gas-phase dissociative ionization e⁻ + BMeI → BMe⁺ + I + 2 e⁻; CCSD(T)//ωB97X-D3(BJ) (remark: not checked against measurements); minimum energy thermochemically required for the reaction at 0 K: 11.17 eV
Br loss from SiBr3Cl* to give SiBr2Cl* and Br* on Si-terminated C49-TiSi2(021) (a axis shortest, b axis longest); harmonic transition-state theory on RPBE//rev-vdW-DF2 (remark: DFT didn't follow the whole path; the reactant is unbound in this method, so this means little); log10 of the forward rate constant in s⁻¹ at 200 °C: 3.3; log10 of the forward rate constant in s⁻¹ at 300 °C: 4.9; log10 of the forward rate constant in s⁻¹ at 400 °C: 6.1
amorphous InGaZnO4 generated with a cooling rate of 270 K/ps, O atom (bonded to 3 In; 2.77 Å from the defect) at an O vacancy holding two H (charge +2; as one H on metal and a hydroxyl; the missing O was bonded to 2 In and 2 Zn; nearest metals Zn at 1.7 Å, Zn at 1.9 Å, In at 2.9 Å, In at 3.4 Å and Ga at 3.5 Å); HSE06 on r2SCAN geometries (remark: such values missed their lab check; a learned potential made the glass; includes a lasting rearrangement of the glass); ¹⁷O quadrupole coupling constant (C_Q): 6.89 MHz
N occupying the oxygen site in amorphous 1:2:1 In-Ga-Zn oxide, 3-fold O site, pre-defect distances 1.82/1.87 Å to Ga and 2.08 Å to In; r2SCAN (remark: a learned potential made the glass; not checked against measurements, and a related check on crystals missed; one site in one model); charge-state transition level (+1/-1) referenced to the VBM: 0.74 eV
an isolated pair of neutral Fe and Y atoms, lowest electronic state found, head-on collision, by centre-of-mass energy; scalar-relativistic PBE0 (remark: not checked against measurements); minimum interatomic separation R_min in a collision at 1000 eV: 0.586 Å; minimum interatomic separation R_min in a collision at 3000 eV: 0.4066 Å
AlN, hydrogen at an interstitial site, in the lowest-energy configuration along its migration path; PBEsol (remark: not checked against measurements); V_rel (q = -1, E_F = VBM): 3.7 Å3; V_rel (q = -1, E_F = CBM): -2.9 Å3
bare NiSi(010), in the setting Pnma, whose b is the shortest axis, reaction BuSH → SBu* + H* (by S-H scission; BuSH = butanethiol), 1.13 nm² cell; r2SCAN+rVV10 (remark: this method missed its lab check on barriers; the slab has a lower form); activation energy from the adsorbed state: 0.08 eV; E_TS relative to the separated reactants: -1.28 eV
solid CoCl2 (space group R-3m), etch reaction CoCl2(s) + HNMe2(g) → CoCl(NMe2)(g) + HCl(g); ωB97M-V//r2SCAN+rVV10 (remark: only r2SCAN+rVV10 has a lab check's verdict); overall ΔE per removed atom: 3.46 eV
NH2O⁻ attack on a Si(OSiH3)F2-OSiH3 cluster representing SiO2 with Si–O bond rupture in aqueous medium, microsolvated by 3 extra waters, 1 mol/L etchant, associative route; ωB97M-V/SMD//B3LYP-D4 (remark: this method missed its lab check); relative electronic energy of the pre-reactive complex (separated reactants set to zero): -35.0 kJ/mol; ΔE_el(separated reactants → TS1, Si–O formation + H transfer): -30.9 kJ/mol; electronic energy change from the separated reactants to the first intermediate (adduct): -143.6 kJ/mol; electronic energy of the second transition state (formation of the Si–O bond) with respect to the isolated reactants: -104.1 kJ/mol; E_el(INT2, adduct) − E_el(separated reactants): -126.1 kJ/mol; electronic energy change from the separated reactants to transition state 3 (Si-O bond dissociation): -76.8 kJ/mol
transition state of the gas-phase protolysis Ir(acac)3 + HCl → Ir(acac)2Cl + Hacac, singlet path; Hacac: acetylacetone (enol), acac: acetylacetonate; ωB97X-D3(BJ); length of the developing hydrogen–oxygen bond: 1.05 Å; Mayer bond index for the forming H-O bond: 0.68
Mo(110) with one in four surface atoms substituted by Ir; r2SCAN+rVV10 (remark: the added element's arrangement is assumed); workfunction: 4.7 eV
Si(100)-(2×1) with one H on each dimer atom and adsorbed InCl3, coverage 0.85 per nm², reacted: 1 of its Cl on 1 Si, its In on 1 Si, inserted into a surface bond, and in the surface 1 Si-Si bond opened; HSE06-D3//r2SCAN+rVV10 (remark: not checked against measurements; counts from the monomer, though the vapour can be largely dimers; other products may be lower); reactive adsorption energy relative to the gas-phase molecule (negative = exothermic): -1.14 eV
SiOCH, modeled as methylated amorphous SiO2 with 2.8 Si-CH3 and 1.4 OH per nm², reaction O-H* + SiCl4 → O-SiCl3* + HCl, slab cell with a surface area of 1.45 nm²; ωB97M-V//r2SCAN+rVV10 with a CCSD(T) cluster correction (remark: not checked against measurements; one patch of a glass that a learned potential made; the slab may have a lower form); ΔE_rxn (separated reactants → adsorbed products): -0.89 eV; reaction energy from the separated reactants to the separated products: -0.63 eV; ΔE_des (gaseous product): 0.25 eV
inward migration of oxygen at the Al/Ir-terminated (110) surface of IrAl, 2.0 O atoms/nm², from the lowest-energy site within 2.15 Å below the surface to the lowest-energy site at a depth of 2.15–4.3 Å; RPBE on rescaled rev-vdW-DF2 geometries (remark: not checked against measurements; a whole plane shifted sideways, so it may depend on the slab's size); overall activation barrier E_a (not ZPE-corrected): 0.77 eV
β-Ga2O3 (space group C2/m, #12), substitutional phosphorus impurity at the gallium site, tetrahedrally coordinated Ga site, charge state +2, free-carrier scattering neglected, defect concentration 1 × 10²⁰ cm⁻³; r2SCAN + T-matrix and Boltzmann transport (remark: this method missed its lab check on dopants that give free carriers; the defect's scattering is probably a little low; the longest shear waves are probably too slow); average rate of phonon scattering by defects at 1 THz: 0.41 ns⁻¹
beta-Ga2O3 (C2/m) containing 1.6×10²¹ hydrogen atoms per cubic centimeter in place of 2.78% of its oxygen atoms, neutral dopants periodically arranged on C_s sites adjoining 3 Ga (including 1 tetrahedral), undoped lattice constants from r2SCAN, SOC omitted; HSE06 on r2SCAN geometries (remark: this method missed its lab check; another form is close in energy, and other methods may prefer it); calculated energy gap change of the dopant-free host with an equal number of excess electrons in a homogeneous neutralizing background: -0.168 eV; absorption-edge blueshift for the pristine host with as many added electrons and a uniform compensating background: 1.290 eV; m*_e,opt of the undoped host at matched carrier density with jellium compensation: 0.450 m0; bare plasma frequency ω_p of the dopant-free host with equally many electrons in jellium: 2.20 eV